* Cu15TaNb4S20 in P-4, Zr on Nb's site: r2SCAN, against HSE06's band edges defect's acceptor level, above the valence-band top 0.38 eV, defect's deepest level, from the nearer band edge 0.38 eV
* BiW2Se3SBr2Cl in C2, As on Se's site: r2SCAN+rVV10, against HSE06's band edges defect's acceptor level, above the valence-band top 0.22 eV, defect's deepest level, from the nearer band edge 0.22 eV, peak energy of the acceptor's emission 1.58 eV, defect's classical barrier to capture 8.89 eV
* Cs₂Sb₂TeS₃ in P1̄, Sn substitutional on Sb (SnSb): r2SCAN+rVV10, against HSE06's band edges defect's acceptor level, above the valence-band top 0.96 eV, defect's deepest level, from the nearer band edge 0.96 eV
* wurtzite BeSe in P63mc, As on Se's site: r2SCAN+rVV10, against HSE06's band edges defect's acceptor level, above the valence-band top 0.98 eV, defect's deepest level, from the nearer band edge 0.98 eV, peak energy of the acceptor's emission 2.73 eV, defect's classical barrier to capture 4.84 eV
* InAl₂P₃ (indium aluminum phosphide) in Cmc2₁, Si substitutional on P (SiP): r2SCAN+rVV10, against HSE06's band edges defect's acceptor level, above the valence-band top 0.73 eV, defect's deepest level, from the nearer band edge 0.73 eV
* La₆Zn₂O₆Te₂Se₃ in I4̄m2, As substitutional on Se (AsSe): a hydrogen-like model (on r2SCAN's band mass) (remark: a hydrogen-like estimate) defect's acceptor level, above the valence-band top 0.03 eV, defect's deepest level, from the nearer band edge 0.03 eV
* LiAgBeSiS₄ in I4̄, P substitutional on S (PS): r2SCAN, against HSE06's band edges defect's acceptor level, above the valence-band top 1.55 eV, defect's deepest level, from the nearer band edge 1.55 eV, peak energy of the acceptor's emission 1.89 eV, defect's classical barrier to capture 2.53 eV
* Al₃SbI₆ in P2₁, Be substitutional on Al (BeAl): r2SCAN+rVV10, against HSE06's band edges defect's acceptor level, above the valence-band top 0.63 eV, defect's deepest level, from the nearer band edge 0.63 eV, peak energy of the acceptor's emission 1.90 eV, defect's classical barrier to capture 1.12 eV
* CsVN₂ (cesium vanadium nitride) in Fd3̄m, Si substitutional on vanadium (Si_V): a hydrogen-like model (on r2SCAN's band mass) (remark: a hydrogen-like estimate) defect's acceptor level, above the valence-band top 0.00 eV, defect's deepest level, from the nearer band edge 0.00 eV
* InAlS₃ (indium aluminum sulfide) in Cc, Be substitutional on Al (BeAl): r2SCAN, against HSE06's band edges defect's acceptor level, above the valence-band top 0.92 eV, defect's deepest level, from the nearer band edge 0.92 eV, peak energy of the acceptor's emission 1.34 eV, defect's classical barrier to capture 0.91 eV
* BaPbS2 in P21/c, K on Ba's site: r2SCAN, against HSE06's band edges defect's acceptor level, above the valence-band top 0.25 eV, defect's deepest level, from the nearer band edge 0.25 eV, peak energy of the acceptor's emission 1.54 eV, defect's classical barrier to capture 1.35 eV
* TlAlS₂ (thallium aluminum sulfide) in C2/c, Be substitutional on Al (BeAl): r2SCAN, against HSE06's band edges defect's acceptor level, above the valence-band top 0.41 eV, defect's deepest level, from the nearer band edge 0.41 eV, peak of the defect's emission 1.18 eV, defect's classical barrier to capture 0.34 eV
* Mg₃ZnS₄ (magnesium zinc sulfide) in Pmn2₁, Li substitutional on Zn (LiZn): r2SCAN, against HSE06's band edges defect's acceptor level, above the valence-band top 1.06 eV, defect's deepest level, from the nearer band edge 1.06 eV, peak of the defect's emission 2.44 eV, defect's classical barrier to capture 2.00 eV
* CsZnScSeS2 in Cmc21, P on S's site: r2SCAN, against HSE06's band edges defect's acceptor level, above the valence-band top 0.90 eV, defect's deepest level, from the nearer band edge 0.90 eV, peak energy of the acceptor's emission 1.44 eV, defect's classical barrier to capture 0.87 eV
* ZnBe2SeS2 in Cmc21, P on S's site: r2SCAN, against HSE06's band edges defect's acceptor level, above the valence-band top 1.03 eV, defect's deepest level, from the nearer band edge 1.03 eV, peak energy of the acceptor's emission 2.68 eV, defect's classical barrier to capture 4.53 eV
* Bi2Ge2O7 in I-42d, Ca on Bi's site: r2SCAN, against HSE06's band edges defect's acceptor level, above the valence-band top 0.72 eV, defect's deepest level, from the nearer band edge 0.72 eV
* CsSbSe₂ in P1̄, Sn substitutional on Sb (SnSb): r2SCAN+rVV10, against HSE06's band edges defect's acceptor level, above the valence-band top 1.07 eV, defect's deepest level, from the nearer band edge 1.07 eV
* Al₃SbBr₆ in P6₃, Zn substitutional on Al (ZnAl): r2SCAN+rVV10, against HSE06's band edges defect's acceptor level, above the valence-band top 0.99 eV, defect's deepest level, from the nearer band edge 0.99 eV, peak of the defect's emission 1.65 eV, defect's classical barrier to capture 1.42 eV
* AlTe (aluminum telluride) in C2/m, Sb substitutional on Te (SbTe): r2SCAN+rVV10, against HSE06's band edges defect's acceptor level, above the valence-band top 0.67 eV, defect's deepest level, from the nearer band edge 0.67 eV, peak energy of the acceptor's emission 1.34 eV, defect's classical barrier to capture 3.05 eV
* CdBe₃Se₄ (cadmium beryllium selenide) in P2₁, As substitutional on Se (AsSe): r2SCAN+rVV10, against HSE06's band edges defect's acceptor level, above the valence-band top 1.00 eV, defect's deepest level, from the nearer band edge 1.00 eV, peak energy of the acceptor's emission 2.40 eV, defect's classical barrier to capture 4.27 eV
* ZnBe₃Se₄ (zinc beryllium selenide) in I4̄2m, Li substitutional on Zn (LiZn): r2SCAN+rVV10, against HSE06's band edges defect's acceptor level, above the valence-band top 0.35 eV, defect's deepest level, from the nearer band edge 0.35 eV
* half-Heusler HfCoSb, Fe substitutional on Co (FeCo): a hydrogen-like model (on r2SCAN's band mass) (remark: a hydrogen-like estimate) defect's acceptor level, above the valence-band top 0.03 eV, defect's deepest level, from the nearer band edge 0.03 eV
* Ge₂SiSe₄Br₄ in P222₁, S substitutional on Br (SBr): r2SCAN+rVV10, against HSE06's band edges defect's acceptor level, above the valence-band top 1.59 eV, defect's deepest level, from the nearer band edge 1.19 eV, peak of the defect's emission 0.76 eV, defect's classical barrier to capture 0.33 eV
* K₅In₄Br₉ (potassium indium bromide) in I4/mmm, H interstitial (Hᵢ): r2SCAN+rVV10, against HSE06's band edges defect's acceptor level, above the valence-band top 0.80 eV, defect's deepest level, from the nearer band edge 0.80 eV, formation energy of interstitial H⁺ at the valence-band top 1.06 eV